| formula | symmetry | method | result |
|---|---|---|---|
| ThIBr3 | C2/m | HSE06+D3 | volume per atom 33.0 Å3/atom |
| Ta2Mo16H3Te24(010) surface | P-1 | r²SCAN | E_surf 0.30 J m-2 |
| Ag2Nb3O7F3 | P21 | r²SCAN+rVV10 | magnetization M 0.00 μB/atom |
| CuTcO4 | Cmcm | r²SCAN | formation energy -1.29 eV atom⁻¹ |